1. 4H-carborundum, oxygen on the carbon site adjacent to sulfur on the carbon site (OC–SC), 4H polytype, charge +2, on the C site with 4 Si at 1.89 Å: r2SCAN Bader charge of Si (one atom 1.7 Å from the defect's centre) 1.97 e, Bader charge of Si (mean over 2 atoms 2.5 Å from the defect's centre, the lower in value of 2 sorts there) 2.73 e, Bader charge of Si (mean over 2 atoms 2.5 Å from the defect's centre, the higher in value of 2 sorts there) 2.83 e, Bader charge of C (mean over 2 atoms 2.6 Å from the defect's centre) -2.75 e, Bader charge of C (mean over 2 atoms 2.9 Å from the defect's centre) -2.70 e, Bader charge of C (one atom 3.4 Å from the defect's centre) -2.71 e